Within PBEsol ΔSCF on HSE06 geometries, a Si atom (bonded to 4 Si at 2.35 to 2.36 Å; 8.8 Å into the Si from the interface) in a stack of SiO2/Si(001) (model 3) (remark: atoms' shifts narrowly missed their lab check; one small model of the interface; the frozen core made Si's shifts 12% too large in test molecules) is found to have a core-level Si 2p binding-energy shift (relative to the mean line inside the Si) of -0.01 eV, an initial-state part of the Si 2p shift (relative to the mean line inside the Si) of -0.01 eV and a final-state (screening) part of the Si 2p shift (relative to the mean line inside the Si) of 0.00 eV.
A Si atom (bonded to 4 O at 1.58 to 1.81 Å; 2.2 Å from the defect's centre; 4.0 Å into the amorphous SiO2 from the interface) at an O vacancy (charge +2; 3.5 Å into the amorphous SiO2 from the interface) in a stack of amorphous SiO2 with a monoclinic HfO2(001) overlayer was studied in PBEsol ΔSCF on HSE06 geometries (remark: atoms' shifts narrowly missed their lab check; one small model of the interface; includes a wider rearrangement of the stack; atoms move off their sites; the frozen core made Si's shifts 12% too large in test molecules; not converged with the cell's size), where its core-level Si 2p binding-energy shift (relative to the same atom without the defect) equals 1.92 eV and its initial-state part of the Si 2p shift (relative to the same atom without the defect) equals 1.94 eV.